1. gas-phase dissociative electron attachment e⁻ + As(NMe2)3 → As(NMe2)2⁻ + NMe2: B2GP-PLYP-D3(BJ)//ωB97X-D3(BJ) (remark: not checked against measurements) thermochemical threshold at 0 K 1.66 eV
2. bare NiSi(010), in the setting Pnma, whose b is the shortest axis, Si atom (bonded to 3 H and N) of intact adsorbed trisilylamine, coverage 0.89 per nm²: r2SCAN ΔSCF on r2SCAN+rVV10 geometries (remark: not checked against measurements; the thin slab distorts; the surface is metastable, as it has a lower form; partly dissociated, with a bond stretched by over 18%; at best metastable, as a reacted form is lower) shift in Si 2p3/2 binding energy from that of Si bonded to 3 H and N in SiH3(NSi2H6) vapor, after adding the surface's pre-adsorption work function -1.08 eV, initial-state part of the Si 2p3/2 shift (relative to Si bonded to 3 H and N in gaseous SiH3(NSi2H6), after adding the adsorbate-free surface's work function) 1.15 eV, final-state (screening) part of the Si 2p3/2 shift (relative to Si bonded to 3 H and N in gaseous SiH3(NSi2H6), after adding the adsorbate-free surface's work function) -2.23 eV
3. corundum (aluminium oxide), nearest-neighbor H_i–H_i pair, charge +1, spin 1/2, about C1 symmetry, nucleus: O with 1 H at 1.76 Å and 4 Al at 1.87 to 2.01 Å, 1.76 Å from the atom with the most spin: PBEsol on HSE06 geometries (remark: this charge is never the stable one) Fermi contact hyperfine coupling a_iso of ¹⁷O -48.5 MHz, ¹⁷O axial hyperfine parameter b with A∥ = a + 2b -15.5 MHz, ¹⁷O quadrupole coupling constant 1.58 MHz, ∫(ρ↑ − ρ↓) dV over the atom's Voronoi cell 0.092 electrons
4. amorphous InGaZnO4 (cooled at 3 K/ps), O atom (neighbours Ga at 1.93 Å (which has 5 O), Zn at 2.00 Å (4 O), Ga at 2.00 Å (5 O), In at 2.32 Å (6 O); 2.28 Å from the defect) at an O vacancy holding one H (charge -1; as H on metal; the missing O was bonded to 1 In, 1 Ga and 2 Zn; nearest metals Zn at 1.6 Å, Zn at 1.9 Å, Ga at 2.2 Å, In at 2.6 Å and Ga at 3.0 Å): LAK on r2SCAN geometries (remark: such values missed their lab check; a learned potential made the glass; metals trap two of the electrons, and in HSE06 such forms are almost never as stable as charge +1) ¹⁷O C_Q 2.00 MHz, electric-field-gradient (EFG) asymmetry η 0.39